| Formula | Symmetry | Case | Method | Remark | Result |
|---|---|---|---|---|---|
| gas-phase dissociative electron attachment e⁻ + Zn(MeCp) → Zn + MeCp⁻ | - | - | PBE0-D3(BJ)//ωB97X-D3(BJ) | not checked against measurements | 0 K thermochemical threshold energy -0.96 eV |
| Hf(NMe2)4 adsorbed on bare monoclinic HfO2(001) | - | molecular adsorbate, areal density 0.95 nm⁻² | r2SCAN+rVV10 | not checked against measurements; partly dissociated, with a bond stretched by over 18%; the clean slab may have lower forms | adsorption energy, negative when adsorption is favourable -5.08 eV |
| breaking of the silicon–silicon bond in SiH(GeH₃)(SiH₃)-SiH₃ (a molecular model of SiGe) by the HF₂⁻ ion in water | - | 3 extra explicit H2O, [etchant] = 1 M, associative pathway | LC-ωPBE-D3(BJ)/SMD//B3LYP-D4 | this method missed its lab check; the change with temperature is unreliable | log10 of the pseudo-first-order Eyring rate constant per bond in s⁻¹ at 80 °C and 1 mol/L etchant -8.9 |
| amorphous InGaZnO4 of low density (5.24 g/cm³) | - | Ga atom (bonded to 4 O and 1 H; to 4 O without the defect; 1.79 Å from the defect) at interstitial H (charge -1; as H on metal; nearest metals Ga at 1.6 Å, Ga at 1.8 Å, Ga at 2.6 Å, Zn at 2.7 Å and Zn at 3.4 Å) | HSE06 on r2SCAN geometries | such values missed their lab check; a learned potential made the glass; usually not the lowest form at this charge | ⁷¹Ga C_Q 11.9 MHz |
| amorphous In-Ga oxide (In:Ga = 1:5) | - | O atom (bonded to 3 Ga; 3.15 Å from the defect) at interstitial H (charge +1; as a hydroxyl; nearest metals Ga at 2.3 Å, Ga at 2.6 Å, Ga at 2.6 Å, Ga at 2.7 Å and Ga at 2.9 Å) | HSE06 on r2SCAN geometries | such values missed their lab check; a learned potential made the glass | C_Q (e²qQ/h) of ¹⁷O 5.69 MHz |
| an adatom of Bi on free-standing monolayer 1T-ZrS2 | - | - | r2SCAN+rVV10 | such values missed their lab check | acceptor ionization energy (0/−1) 1.72 eV; (0/−1) level's depth below the conduction band minimum -0.19 eV; CTL (0/-1) w.r.t. vacuum -5.08 eV |
| reaction [Ge(OH)₄] + C₂H₅NO₂ ⇌ [Ge(C₂H₄NO₂)(OH)₃] + H₂O in aqueous solution | - | ligand, in any protonation state: acetohydroxamate | r2SCAN-D4/SMD//B3LYP-D4 with no outer waters | not checked against measurements, and ωB97M-V/SMD's mean absolute error on binding constants is 8.1 log units | log10 equilibrium constant (25 °C) 3.0 |
| gas-phase dissociative electron attachment e⁻ + tBuCOOH → tBu + HOCO⁻ | - | parent molecule: pivalic acid | ωB97M-V//ωB97X-D3(BJ) | not checked against measurements | 0 K thermochemical threshold energy 2.34 eV |
| gas-phase reaction TeH(OSiMe3) → TeH + OSiMe3 | - | - | a collision-limit estimate on PBE0-D3(BJ) | not checked against measurements; spin-orbit coupling is treated only roughly | common logarithm of an upper bound on the high-pressure-limit rate constant in s⁻¹ at 200 °C -10.0; common logarithm of an upper bound on the high-pressure-limit rate constant in s⁻¹ at 300 °C -5.2; common logarithm of an upper bound on the high-pressure-limit rate constant in s⁻¹ at 400 °C -1.8 |
| amorphous 1:3:6 indium-gallium-zinc oxide | - | O atom (bonded to 1 In and 3 Zn at 1.90 to 2.15 Å), pristine, quenched model 4 | r2SCAN | such values missed their lab check; a learned potential made the glass | C_Q (e²qQ/h) of ¹⁷O -3.11 MHz; asymmetry parameter of the nuclear quadrupole interaction 0.49 |
| Ru(CH₂C(CH)CH₂) on the Ru(101̄1) surface | - | - | rev-vdW-DF2 | - | shortest adsorbate-surface Ru-Ru bond length 2.42 angstrom; shortest C–Ru bond length between adsorbate and surface 2.07 angstrom; longest C–C bond in the adsorbed species 1.49 angstrom; internal Ru-C bond length of the adsorbate 2.13 angstrom |
| SiI₂OC(CH₃)(CHC(CH₃)(O))* → acac* + SiI₂* on the Si-terminated NiSi₂(111) surface | - | acac: acetylacetonate | harmonic transition-state theory on r2SCAN+rVV10//rev-vdW-DF2 | the same calculation in rev-vdW-DF2 missed its lab check on barriers; a reactant or product has no intact minimum; further bonds break past the saddle | decadic logarithm of the forward rate coefficient in s⁻¹ at 200 °C -3.5; decadic logarithm of the forward rate coefficient in s⁻¹ at 300 °C -0.3; decadic logarithm of the forward rate coefficient in s⁻¹ at 400 °C 1.8 |
| bare (110) face of molybdenum | - | MoO2Cl2 adsorbed on a full inhibitor layer of 1,3-dimethylimidazol-2-ylidene (bound by IMe → C5H7N2* + ½ H2; 2.6 per nm²), less one molecule per cell,, in-plane cell area 1.54 nm² | transition-state theory on optB88-vdW//r2SCAN+rVV10 | not checked against measurements; its electronic state is in doubt; with estimated vibrations | molecular desorption activation energy from the local Arrhenius slope at 400 °C 4.65 eV; base-10 logarithm of the rate constant for desorption of the intact molecule in s⁻¹ at 250 °C -26.7; base-10 logarithm of the rate constant for desorption of the intact molecule in s⁻¹ at 400 °C -16.7; base-10 logarithm of the rate constant for desorption of the intact molecule in s⁻¹ at 550 °C -10.3 |
| amorphous 4:2:3 indium-gallium-zinc oxide | - | O atom (neighbours Ga at 1.79 Å (which has 4 O), Zn at 2.03 Å (4 O), In at 2.06 Å (5 O); 2.32 Å from the defect) at an O vacancy (charge +2; the missing O was bonded to 2 In, 1 Ga and 1 Zn; nearest metals Ga at 2.1 Å, In at 2.4 Å, In at 2.5 Å, Zn at 2.7 Å and In at 3.0 Å), broadening of 1 eV, energy axis shifted so the ZnO peak matches experiment | LAK with a full core hole on r2SCAN geometries | such values missed their lab check; a learned potential made the glass | O K-edge onset energy (σ = 0.25 Mb) 531.90 eV; O K-edge absorption centroid position in the 528–548 eV window 538.48 eV; photon energy of the 1st of 3 absorption maxima at the oxygen K edge 535.1 eV; O K-edge absorption peak energy (2nd of 3 peaks) 538.9 eV; photon energy at the 3rd of 3 O K-edge absorption maxima 546.7 eV |
| bond-breaking step that turns adsorbed SiI₃ into adsorbed SiI₂ plus iodine adatom on Ni/Si-terminated NiSi(111) | - | - | rev-vdW-DF2 | not checked against measurements; the surface itself rearranges; a bond is so stretched that an adsorbate may be little more than its pieces | ΔE_rxn (species adsorbed separately) -0.79 eV |
| a 5-atom Rh cluster on Si(111), with one CH3 on each top Si atom | - | lowest form found, unreacted with the surface | rev-vdW-DF2 | the same calculation in r2SCAN+rVV10 missed its lab check; may include a change of the surface itself | formation energy per atom relative to the bulk metal 2.68 eV; E_bind per atom, free-atom reference (positive = stable) 3.43 eV |
| adsorbate-free Rh (111) facet | - | surface Rh atom (bonded to H and 9 Rh, and to Si of the adsorbate; 0.1 Å above the adsorbate-free surface's top heavy atom; one of 2 alike) beside reacted SiH2(NMe2)2 (split into C4H12N2Si (on Rh) and 2 × H (on Rh)), coverage 1.01 × 10¹⁴ cm⁻² | RPBE ΔSCF on r2SCAN+rVV10 geometries | its lab check passed, but had no case like this; other products may be lower | Rh 3d5/2 core-level binding energy relative to E_F (calibrated against one experimental peak) 307.04 eV; Rh 3d5/2 CLS relative to the substrate component -0.18 eV |
| SiHN(CH₃)₂* → SiN(CH₃)₂* + H* on Si-terminated TiSi(210) (b < c < a) | - | - | rev-vdW-DF2 | not checked against measurements | ΔE_rxn (species adsorbed separately) 0.14 eV |
| gaseous SiCl2I2 | - | name: dichlorodiiodosilane | r2SCAN-D4//ωB97X-D3(BJ) | not checked against measurements | EA (vertical) 0.42 eV; EA_ad 1.70 eV; negative-ion vertical detachment energy 2.78 eV |
| gaseous Ti(NEtMe) | - | name: (ethylmethylamido)titanium | PBE0-D3(BJ)//ωB97X-D3(BJ) | not checked against measurements; a ground state's spin is unsure | VIE 5.94 eV; adiabatic ionization potential with rearrangement of the cation 5.64 eV; EA (vertical) 0.45 eV; EA_ad 0.55 eV |
| gaseous Ga(iPr) | - | name: isopropylgallium | ωB97M-V without VV10//ωB97X-D3(BJ) | - | magnitude of the dipole moment 0.56 D |
| Sr₂Bi₃ | #52 | r²SCAN geometry, cell setting with c < b < a | HSE06 | without dispersion, so weakly bound layers or chains may lie too far apart | ρλ along the a axis at constant λ 139 ×10⁻¹⁶ Ω m²; ρ₀λ product along b (constant mean free path approximation) 29.9 ×10⁻¹⁶ Ω m²; (ρ₀λ)_c, constant mean free path 32.3 ×10⁻¹⁶ Ω m²; product of bulk resistivity and electron mean free path ρ_0λ (constant λ, conductivity averaged over directions) 42.0 ×10⁻¹⁶ Ω m² |
| the gas-phase reaction Hf(CH3O)(MeCp)2(CH3) + cyclo[NHSiH2NHSiH2] → Hf(cyclo[NSiH2NHSiH2])(CH3O)(MeCp)(CH3) + MeCpH | - | second reactant: a molecular model of a silazane ring of two Si; surface modeled: silicon nitride; MeCpH: 1-methylcyclopentadiene | ωB97X-D3(BJ) | a structure keeps a stray imaginary mode | R_H–N (reacting bond in reactant 2) 1.00 angstrom; H-N Mayer BO (reacting bond, reactant 2) 0.96 |
| a-InZnO (In:Zn = 1:1) | - | In atom (bonded to 5 O; to 6 O without the defect; 2.59 Å from the defect) at an O vacancy holding two H (charge +2; as one H on metal and a hydroxyl; the missing O was bonded to 4 In; nearest metals In at 2.0 Å, In at 2.1 Å, In at 2.4 Å, In at 2.6 Å and In at 3.5 Å) | r2SCAN | not checked against measurements; a learned potential made the glass; without the cell's charged background, about 0.2 eV higher per unit of positive charge; with the core hole its sign may differ | initial-state indium 1s core-electron binding energy minus its mean value in the film without defects -0.01 eV; change in the atom's initial-state In 1s binding energy on introducing the defect 0.25 eV |
| initially bare Pd(111), after adsorbing 3.8 H per nm² | - | removal of one surface atom as Pd(g), 0.79 nm² cell | rev-vdW-DF2//r2SCAN+rVV10 | not checked against measurements; an upper bound; its electronic state is in doubt; r2SCAN+rVV10's magnetism here may be an artefact | lowest-energy removal cost among the sites examined, any ligands taken off the surface 5.04 eV |
| gaseous Nb(NEt2)2⁺ | - | triplet, rearranged, cation of: bis(diethylamido)niobium | B2GP-PLYP-D3(BJ)//ωB97X-D3(BJ) | the singlet is spin-contaminated, so the true gap is probably about twice this | E(singlet) − E(triplet) 0.10 eV |
| C substituting for Si at the coincidence interface of tetragonal WSi2(110) with Ti-terminated TiN(111) | - | one solute atom per 0.71 nm², matched at 4:9 surface cells, rotated by 0.2°, TiN strained by 1.2% and 0.4% | RPBE | not checked against measurements; an idealized interface, with no sites tried inside the TiN; the solute relaxes over 1 Å off that site | energy of the solute at its most stable segregation site minus that on a substitutional site in bulk WSi₂ -1.85 eV |
| C₄H₄NO₂⁻ binding to [In(H₂O)₆]³⁺ in water (giving [In(C₄H₄NO₂)(H₂O)₅]²⁺ + H₂O) | - | ligand, in any protonation state: succinimidate | LC-ωPBE-D3(BJ)/SMD//B3LYP-D4 with no outer waters | the same calculation in ωB97M-V/SMD missed its lab check; the method's mean absolute error on like measurements is 8.8 log units | common logarithm of the equilibrium binding constant at 25 °C 16.6 |
| the aqueous cleavage of the Si-O bond of Si(OH)3-OSiH3 (a cluster model of SiO2) by water (helped by HF) | - | 3 further explicit waters, etchant at 1 mol/L, an alternative to the lowest path found, associative path | LC-ωPBE-D3(BJ)/SMD//B3LYP-D4 | this method missed its lab check | activation free energy at 25 °C (largest rise from the reactants or any earlier minimum) 87.8 kJ/mol |
| amorphous 1:3:2 indium-gallium-zinc oxide | - | Ga atom (bonded to 4 O at 1.86 to 1.90 Å), pristine, quenched model 3 | LAK on r2SCAN geometries | such values missed their lab check; a learned potential made the glass | ⁷¹Ga C_Q 28.3 MHz |
| Ti at the coincidence interface of Cu(111) with Ti(0001) | - | one solute atom per 0.66 nm², matched at 4:3 surface cells, rotated by 30°, Ti strained by -0.6% and -0.6% | r2SCAN | not checked against measurements; an idealized interface, with no sites tried inside the Ti | lowest segregation energy, referenced to a substitutional site in bulk Cu (negative values favour segregation) -0.11 eV |
| CHCHCCCHC* → CHCHC* + CCHC* on Ir(211) | - | - | RPBE//rev-vdW-DF2 | not checked against measurements | ΔE_rxn (species adsorbed separately) -0.32 eV |